Simulation summary

## O vacancy with added H near the interface of SiO2 on the polar faces of GaN, amorphous SiO2 on GaN(000-1) (N face), interface no. 2, 1.4 Å from the interface into the SiO2
r²SCAN results
remark: one site in one model; the passivant doesn't stay bonded at the defect; not checked against measurements
H dissociation energy to an interstitial site 3.9 Å into a-SiO2, E_F at the GaN CBM (positive if bound): -0.07 eV